When a vanadium monovacancy (v_{V}) in GaVO4 (Cmcm, orthorhombic) is calculated with r2SCAN with HSE06 band edges (remark: further charges may be stable), the emission width at 300 K (hole capture at charge -1) is 0.69 eV.
When the Sr2Ru3O8(110) surface (C2/m, monoclinic) (O termination above O and Sr) is calculated with DFT-r2SCAN, the empty surface states below conduction bottom is 0.17 eV and the tensile surface stress averaged over directions is 1.4 N/m.
When the Sc5Al(001) surface (Cmmm, orthorhombic) (3 Sc termination above Sc2Al) is calculated with DFT-r2SCAN, the work function is 3.28 eV.
When As vacancy in BeSnAsP (I212121) is calculated with DD-RSH-CAM, the transition level above valence band (+1/0) is 0.55 eV, the transition level below conduction band (+1/0) is 0.86 eV, the transition level above valence band (0/-1) is 0.92 eV and the transition level below conduction band (0/-1) is 0.49 eV.